First-principles data

Within HSE06, S<sub>8</sub>Ti<sub>3</sub>V in Immm is found to have a calculated band gap of 0.00 eV.
Within HSE06, plumbous oxide in I4/m is found to have a calculated largest gap near E<sub>F</sub> of 2.077 eV and a calculated highest occupied to lowest unoccupied eigenvalue gap of 2.077 eV. Measurements on PbO (litharge (α, tetragonal), P4/nmm) find a band gap of 1.9 eV.
A (001) film of CeTeCl (about 8 Å thick, with O for the outermost Te) was studied in HSE12s, where its net magnetization equals 0.33 μ_B/atom.
Pt<sub>4</sub>Rh<sub>4</sub>Ru(100) surface in I4/mmm (4.1 Å thick) was studied in PBEsol, where its E<sub>vac</sub> − E<sub>F</sub> equals 4.84 eV.
In substituting for Au in HfZr2PtAu2Al3 in Amm2 (1 in 8) was studied in HSE06, where its electronic density of states near the Fermi level (within about 0.4 eV) equals 0.251 states/eV per atom.
tetragonal N2 Te1 U2 in I4/mmm was studied in HISS, where its largest on-site spin moment equals 1.565 μ_B.
Within MS0, Mo<sub>2</sub>NbReS<sub>8</sub> in Imm2 is found to have a calculated largest gap near E<sub>F</sub> of 0.857 eV and a calculated highest occupied to lowest unoccupied eigenvalue gap of 0.857 eV.
Within HSEsol, NiTi(001) surface in Pnma (10.1 Å thick) is found to have an electronic density of states near the Fermi level (within about 0.2 eV) of 0.629 states/eV per atom.